transition-state theory on optB88-vdW//r2SCAN+rVV10 run on clean Ru(0001), (diisopropylamino)silane adsorbed on a full inhibitor layer of aniline (bound by aniline → C6H6N* + ½ H2; 1.9 per nm²), in-plane cell area 1.57 nm² (remark: not checked against measurements; with estimated vibrations) finished: Arrhenius activation energy of molecular desorption (250 °C) = 2.69 eV, log10 of the rate constant of molecular desorption in s⁻¹ (150 °C) = -14.1, log10 of the rate constant of molecular desorption in s⁻¹ (250 °C) = -7.9, log10 of the rate constant of molecular desorption in s⁻¹ (350 °C) = -3.8
HSE06 + transition-state theory with a kT/h prefactor run on V_O defect in the interface region of a-Al2O3 on a-InGaZn4O7, 0.2 Å into the amorphous InGaZn4O7 from interface 2, total charge +1, reaction: H in the O vacancy → the vacancy + H on a nearby anion (remark: one path at one site in one model; may include a change elsewhere in the stack; the end differs between HSE06 and r2SCAN; not checked against measurements) finished: log10 of the zero-point-corrected reverse rate per second (at 125 °C) = -8.3, log10 of the zero-point-corrected reverse rate per second (at 400 °C) = 0.6
PBEsol on r2SCAN geometries run on SiO2 in the α-cristobalite phase with 4.9 F atoms per nm² on its (101) facet, recoil ejection of O from the surface, kick 50° from the outward normal at a random open azimuth to the O atom, which has 2 O-Si bonds to the surface and lies 1.42 Å below the highest atom, 1.63 nm² cell at 0 K (remark: not checked against measurements) finished: frozen-atom removal energy (to take neutral O far away with every atom frozen) = 9.66 eV
RPBE run on ZrN in #225, stretched along [100], otherwise unconstrained (remark: past the first instability in r2SCAN) finished: true tensile stress (at 10% tensile strain) = 25.2 GPa, true tensile stress (at 12.5% tensile strain) = 25.4 GPa, true tensile stress (at 15% tensile strain) = 24.6 GPa
r2SCAN+rVV10 run on shorted BaTiO3-based FeCAP (P4mm phase, (001) orientation) with Al(001) electrodes, 16 cation planes thick, ending in TiO2 below and BaO above, fcc Al strained to fit the film, abrupt single-domain model, polarized away from the top interface, planes counted from the interface that the polarization points away from (remark: not checked against measurements; an electrode reconstructed) finished: mean cation Bader charge in cation plane 1 = 1.48 e, mean cation Bader charge in cation plane 2 = 2.22 e, mean cation Bader charge in cation plane 3 = 1.56 e, mean cation Bader charge in cation plane 4 = 2.26 e, mean cation Bader charge in cation plane 5 = 1.56 e, mean cation Bader charge in cation plane 6 = 2.27 e
B2GP-PLYP-D3(BJ)//ωB97X-D3(BJ) run on NiCl(NH2) → Ni(NH2) + Cl (gas phase) (remark: not checked against measurements; spin-contaminated; an electronic state is unsure) finished: bond dissociation energy at 0 K = 4.66 eV
ωB97X-D3(BJ) run on gaseous HfCl3(OEt), name: trichloro(ethoxo)hafnium finished: zero-point energy = 2.023 eV
PBEsol + Landauer transport run on Zn_Ru substitution at the Σ3 (112)[1-10] STGB in CsCl-type RuAl, boundary loaded with 1.15 solute atoms per nm² (remark: the same calculation in r2SCAN missed its lab check on pure metals' clean boundaries; may not be converged) finished: specific resistance added to the clean boundary's = 0.175 fΩ m², specific resistance = 0.797 fΩ m², mean electron reflection probability = 52.1 %, Landauer conductance per area = 0.6539 ×10¹⁵ S/m²
rev-vdW-DF2 on r2SCAN+rVV10 geometries run on phosphosilicate glass (P/Si molar ratio 0.125, simulated as Si32P4O74), reaction Si-O + H2 → Si-H + H-O of one molecule with one Si-O bond, single site chosen for a low-energy product: bond length 1.63 Å, Si under attack with 4 O neighbors, departing O with 2 Si neighbors and a bond angle of 156° (remark: the same calculation in r2SCAN+rVV10 missed its lab check on reaction energies; the glass is a bond-switching model) finished: reaction energy (from the free gas and the empty glass, negative if favourable) = 0.66 eV
optB88-vdW//r2SCAN+rVV10 run on clean Mo(110), MoOF4 adsorbed on a full inhibitor layer of acetylacetone (enol) (bound by Hacac → C5H7O2* + ½ H2; 3.3 per nm²), in-plane cell area 1.54 nm² (remark: not checked against measurements; the adsorbed precursor is ionized, so this holds only at about one per cell) finished: molecular adsorption energy (negative if bound) = -1.27 eV
scalar-relativistic r2SCAN run on free pair of neutral indium and hafnium atoms, lowest electronic state found, positive when Hf carries the partial positive charge finished: dipole moment (0.9 Å apart) = 5.09 D, dipole moment (1 Å apart) = 0.82 D, dipole moment (1.1 Å apart) = 1.42 D, dipole moment (1.2 Å apart) = 2.01 D, dipole moment (1.3 Å apart) = 2.39 D, dipole moment (1.4 Å apart) = 2.48 D
PBE0-D3(BJ)//ωB97X-D3(BJ) run on gaseous ZrHF, name: fluorohydridozirconium (remark: the singlet is spin-contaminated, so the true gap is probably about twice this) finished: electronic energy of the singlet relative to the triplet = 0.18 eV
r2SCAN-D4//PBE0-D3(BJ) run on gas-phase reaction CoCp(C2Me2)(CO) → CoCp(C2Me2) + CO, C2Me2: 2-butyne (remark: this method missed its lab check; a ground state's spin is unsure) finished: bond dissociation enthalpy at 298 K = 144.4 kJ/mol
PBEsol (partly with r2SCAN force constants) + T-matrix and Boltzmann transport run on AlN, Zn(Al) center, defects of charge -1, no scattering by free electrons or holes, mean over crystal directions (remark: the same calculation in r2SCAN missed its lab check on dopants that give free carriers; the defect's scattering is probably a little low) finished: threshold defect concentration (lowering the lattice thermal conductivity at 300 K by 10%) = 5.2e+18 cm⁻³, threshold defect concentration (lowering the lattice thermal conductivity at 300 K by 50%) = 9.1e+19 cm⁻³
HSE06 on r2SCAN geometries run on amorphous Ga2O3, Ga atom (bonded to 6 O; 3.31 Å from the defect) at an O vacancy holding one H (charge -1; as H on metal; the missing O was bonded to 3 Ga; nearest metals Ga at 1.1 Å, Ga at 1.6 Å, Ga at 2.5 Å, Ga at 3.1 Å and Ga at 3.4 Å) (remark: such values missed their lab check; a learned potential made the glass; metals trap two of the electrons, and in HSE06 such forms are almost never as stable as charge +1) finished: quadrupole coupling C_Q of ⁷¹Ga = 8.8 MHz
rev-vdW-DF2 run on reaction CpH* → (Cp)* + H* on Rh(111) precovered with 7.9 CO per nm², slab cell with a surface area of 1.01 nm² finished: C-H distance in the transition state (breaking bond) = 1.37 Å, magnitude of the transition state's imaginary frequency (rigid slab) = 387 cm-1, net Bader charge on the adsorbate in the transition state = 0.24 e, zero-point correction to the forward barrier = -0.15 eV